Simulation summary

Within HSE, Cu2GaO4Sc (P-3m1) is found to have a calculated smallest direct gap of 3.620 eV.
BGaP2 (R3m) ((0001) plane strained biaxially by +3%) was studied in optPBE-vdW, where its calculated smallest direct gap equals 0.912 eV.